Hf3GeO8 [I-42m] | r2SCAN meta-GGA | position of the strongest Raman peak above 50 cm⁻¹ 343 cm⁻¹ | differential Raman cross-section per unit volume of the most intense peak above 50 cm⁻¹ 87.2 10⁻⁹ per cm and steradian | total Raman efficiency S_tot for shifts above 50 cm⁻¹ without LO lines 407.1 10⁻⁹ per cm and steradian | Raman peak area ratio A_strongest/A_total for non-LO modes above 50 cm⁻¹ 21 % | maximum phonon frequency ω_max at the Gamma point (no NAC) 771 cm⁻¹
Ga2MgS4 [I-4] | r2SCAN meta-GGA | position of the strongest Raman peak above 50 cm⁻¹ 213 cm⁻¹ | differential Raman cross-section per unit volume of the most intense peak above 50 cm⁻¹ 778.3 10⁻⁹ per cm and steradian | total Raman efficiency S_tot for shifts above 50 cm⁻¹ without LO lines 1323.7 10⁻⁹ per cm and steradian | Raman peak area ratio A_strongest/A_total for non-LO modes above 50 cm⁻¹ 59 % | maximum phonon frequency ω_max at the Gamma point (no NAC) 368 cm⁻¹